Simulation summary

Ba2AlAsSe5 in Pnma by r²SCAN+rVV10 => hole effective mass along [010] 5.0 m0, hole effective mass along the a axis 6.2 m0, m_h* along c 15 m0
Tm3Ni6Si2 in Im-3m by r2SCAN meta-GGA => E_f -0.7 eV/atom